DFT results

Task: estimate the HSE06 result for the (11-20) face of Nb₄InC₂Se (space group P-6m2, No. 187) (8.1 Å film).
Answer: work function 3.86 eV

Task: estimate the MACE-MPA-0 (machine-learned potential) result for La₃Ni₂Si₃ (space group Cmcm, No. 63).
Answer: bulk modulus 62 GPa

Q: What does PBEsol give for La₃Ni₄Si₂ (space group C2/m, No. 12) (remark: without LO-TO splitting)?
A: The highest zone-center phonon frequency is 373 cm⁻¹.

Task: estimate the PBEsol result for the (11-20) face of Ni₂Cu₂Al₃ (space group R3m, No. 160) (5.4 Å film).
Answer: surface energy 1.56 J/m²

Q: What does optB88-vdW give for the (10-10) face of Hf₄In₂BN (space group P-3m1, No. 164) (14.4 Å film)?
A: The density of states within about 0.2 eV of the Fermi level is 0.569 states/eV per atom.

Q: What does r2SCAN give for Ba₂MgAu₆Si (space group R-3m, No. 166)?
A: The lattice constant a is 6.794 Å, the lattice constant c is 18.36 Å, the density is 10.24 g/cm³, the mean distance to the nearest neighbour is 2.704 Å and the shortest distance between two atoms is 2.465 Å.

Q: What does HSE06 give for neutral antisite Al on the Ni sublattice (Al_Ni) in NiAl₅ (space group I4/mcm, No. 140) (48-atom cell, Ni-rich) (remark: doubtful: it includes the strain energy of another functional's geometry)?
A: The formation energy is 3.36 eV.

Q: What does LDA give for ScTaGa (space group P4/nmm)?
A: The density of states within about 0.4 eV of the Fermi level is 0.736 states/eV per atom.

Q: What does r2SCAN+D3(BJ) give for TiSn2TaSe5S3 (space group Pm)?
A: The volume is 23.8 Å³ per atom.

Task: estimate the r2SCAN+D3(BJ) result for the (11-20) face of Ca₂MgO₃ (space group P-3m1, No. 164) (4.9 Å film).
Answer: ionization potential 3.76 eV

Task: estimate the PBEsol result for ZrPd₂Ag (space group P4/mmm, No. 123).
Answer: formation energy -0.53 eV per atom

Task: estimate the HLE17 result for PdPt₃Se₈ (space group R-3, No. 148).
Answer: theoretical band gap 0.00 eV

Task: estimate the LDA result for a neutral Sc-on-Pt antisite (site 2 of 2) in ScPt2Zn (space group I-4m2) (36-atom cell, from the pure elements) (remark: doubtful: it includes the strain energy of another functional's geometry).
Answer: formation energy 0.32 eV

Task: estimate the mBEEF result for the (100) face of HfPtNiZn (space group I-4m2, No. 119) (9.9 Å film).
Answer: work function 4.36 eV

Task: estimate the BEEF-vdW result for the (100) face of V₅GaAl₂ (space group I4/mmm, No. 139) (7.3 Å film).
Answer: work function 4.60 eV

Q: What does r2SCAN give for a substitutional Mn impurity at the vanadium site (Mn_V) (site 2 of 2) in ordered Ta₁.₅Nb₀.₅VC₃ (space group P3m1, No. 156) (1 in 8) (remark: doubtful: the cells may differ in a second way, such as a distortion that only some of them made, so their differences needn't come from the stated change)?
A: The density of states within about 0.4 eV of the Fermi level is 0.375 states/eV per atom.

Task: estimate the HSE06 result for Sr2Sb2Te (space group I4/mmm) (remark: doubtful: it includes the strain energy of another functional's geometry).
Answer: formation energy -1.14 eV per atom

Task: estimate the optB88-vdW result for a substitutional Pb impurity at the In site (Pb_In) in BaInSnH (space group P3m1, No. 156) (1 in 9) (remark: doubtful: it includes the strain energy of another functional's geometry).
Answer: substitution energy 0.89 eV

Task: estimate the PBEsol result for a neutral Mg-site vacancy (V_Mg) in MgGa₂SnO₆ (space group R3, No. 146) (40-atom cell).
Answer: net spin moment of the cell 2 μB and largest spin moment on one atom 0.284 μB

Task: estimate the PBEsol result for Cd4SSe2Te (space group I-42m).
Answer: theoretical band gap 0.56 eV

Q: What does HSE06 give for Zr₃Ni₄As₂Sb₂ (space group I-42m, No. 121)?
A: The density is 7.345 g/cm³, the mean distance to the nearest neighbour is 2.518 Å, the lattice constant a is 5.971 Å, the lattice constant c is 11.44 Å and the mean distance from As to its 8 nearest neighbours is 2.725 Å.

Task: estimate the HSE06 result for the (001) surface of wolframite-type GaTaO4 (space group P2/c) (9.9 Å film).
Answer: ionization potential 8.01 eV

Q: What does r2SCAN give for a substitutional P impurity at the Si site (P_Si) in GeSiCSn (space group Pmc2₁, No. 26) (1 in 8)?
A: The density of states within about 0.4 eV of the Fermi level is 0.123 states/eV per atom.

Task: estimate the HSE06 result for the (101) face of TaCu₅ (space group P4/mmm, No. 123) (5.2 Å film).
Answer: density of states within about 0.2 eV of the Fermi level 0.494 states/eV per atom